DFT results

At the HISS level, a RbCrSe₂(112̄0) slab (R3̄m, no. 166) (5.7 Å film) shows a highest spin moment of any atom of 3.504 Bohr magnetons. According to PBEsol, the (11-20) surface of TbTlSe2 (R-3m) (6.2 Å film) has a highest spin moment of any atom of 5.898 Bohr magnetons. According to r2SCAN+D3(BJ), a nanosheet of VS₂ (vanadium(IV) sulfide) (Cmce, no. 64) (2 layers) has a highest spin moment of any atom of 1.030 Bohr magnetons. At the r2SCAN level, Nb substituting for Mo in CsVMo2O8 (P-3) (1 in 6) (remark: doubtful: the result may have an error that comes from the set-up or the analysis) shows a highest spin moment of any atom of 1.248 Bohr magnetons. At the HSEsol level, Mg₂CoBr₆ (P3̄1m, no. 162) shows a highest spin moment of any atom of 2.649 Bohr magnetons. At the HSE06 level, AgFeI₄ (I4̄, no. 82) (remark: not the ground state) shows a highest spin moment of any atom of 3.803 Bohr magnetons. According to r2SCAN, Cm₃CdO₄ (R3̄m, no. 166) has a highest spin moment of any atom of 6.560 Bohr magnetons. At the r2SCAN level, Li2VGeO5 (P4/nmm) shows a highest spin moment of any atom of 0.776 Bohr magnetons.